Computed values

| formula | case | functional | remark | In 1s XPS binding energy shift (initial-state approximation) referenced to the mean of all In sites in the defect-free film [eV] | defect-induced initial-state shift in the In 1s binding energy of the same atom [eV] |
|---|---|---|---|---|---|
| InGaZnO4 (amorphous, quench rate = 270 K/ps) | In atom (neighbours O at 2.10, 2.17, 2.20, 2.23, 2.24 and 2.32 Å; nearest metal Zn at 2.96 Å; 2.81 Å from the defect) at interstitial H (charge +1; as a hydroxyl; nearest metals Zn at 2.4 Å, Zn at 2.5 Å, Ga at 2.6 Å, In at 2.8 Å and Zn at 2.8 Å) | r2SCAN meta-GGA | not checked against measurements; a learned potential made the glass; includes a lasting rearrangement of the glass; without the cell's charged background, about 0.2 eV higher per unit of positive charge; with the core hole its sign may differ | 0.19 | 0.28 |